lithium arsenide [No. 194] by r²SCANh → calculated band-gap energy 1.45 eV
gadolinium aluminate perovskite [No. 62] by HSE06 hybrid DFT → net magnetization 0.00 Bohr magnetons per atom
In2TiCl6 [No. 225] by DFT (PBE) → ρ_calc 3.25 g/cm3, energy above the lowest-energy combination of other phases -4 meV/atom, energy of cohesion 3.36 eV/atom
BaSr3NiO5 [No. 160] by r²SCAN+U → net magnetization 0.20 Bohr magnetons per atom
CsK3B12H32 [No. 25] by r2SCAN meta-GGA → cell volume per atom 10.2 Å³ per atom
FeF5 [I4/m] by r²SCAN+U → max. atomic moment 2.75 μB, μ_0M 0.55 T, absolute spin polarisation at the Fermi level 90 %, ferromagnetic stabilization energy relative to the lowest competing magnetic order 4.9 meV per magnetic atom
Sn16ICl8F55 [Pm] by r²SCAN+rVV10 → ρ_calc 4.15 g/cm3, energy above the lowest-energy combination of other phases 21 meV/atom, energy of cohesion 3.89 eV/atom
lithium orthoniobate [No. 74] by r2SCAN meta-GGA → formation enthalpy -2.59 eV/atom
U2BC2 [No. 139] by r2SCAN meta-GGA → formation enthalpy -0.42 eV/atom
MnIrSi [No. 62] by r2SCAN meta-GGA → formation enthalpy -0.71 eV/atom
CrSeCl [No. 59] by r²SCAN+rVV10 → ρ_calc 4.31 g/cm3, energy above the lowest-energy combination of other phases 9 meV/atom, energy of cohesion 3.75 eV/atom
Rb3CuS2 [R-3c] by r²SCAN+rVV10 → calculated band-gap energy 2.26 eV